Calculated properties

r2SCAN meta-GGA gives a Lu dopant on a Hf site paired with a Lu dopant on a Hf site in baddeleyite-type HfO2 a metastable (-2/-1) level relative to the valence band maximum of 0.27 eV.